Computed values

[DFT-r2SCAN] HfZr2TaN (P4/mmm): states at the Fermi level = 0.56 per eV per atom
[DFT-r2SCAN] Zn₂CuMg₂ (Cmc2₁, orthorhombic): states at the Fermi level = 0.23 per eV per atom
[DFT-r2SCAN] InAg (Pmmn, orthorhombic): states at the Fermi level = 0.28 per eV per atom
[DFT-r2SCAN] Mg3IrCu2In3 (P-62m): states at the Fermi level = 0.31 per eV per atom
[DFT-r2SCAN] ZnPtRhV (P4mm, tetragonal): states at the Fermi level = 0.39 per eV per atom
[DFT-r2SCAN] V₄C₂As (Pnma, orthorhombic): states at the Fermi level = 0.53 per eV per atom
[DFT-r2SCAN] InCd₂Hf (P4/mmm, tetragonal): states at the Fermi level = 0.31 per eV per atom
[DFT-r2SCAN] Au₆AgCu₂ (C2/m, monoclinic): states at the Fermi level = 0.27 per eV per atom
[DFT-r2SCAN] Zn₄TiZr₅ (P4/mmm, tetragonal): states at the Fermi level = 0.56 per eV per atom
[DFT-r2SCAN] Sn₂ScBa₃O₉ (P3̄m1, trigonal): states at the Fermi level = 0.41 per eV per atom
[DFT-r2SCAN] CaPt2Al3 (P6/mmm): states at the Fermi level = 0.41 per eV per atom
[DFT-r2SCAN] Ir₂Hf₂Mg (P4/mbm, tetragonal): states at the Fermi level = 0.53 per eV per atom